First-principles data

CsPbI2Br perovskite (space group #123) by LDA (remark: doubtful: it includes the strain energy of another functional's geometry) => ΔE relative to Pmmm 0.65 meV per atom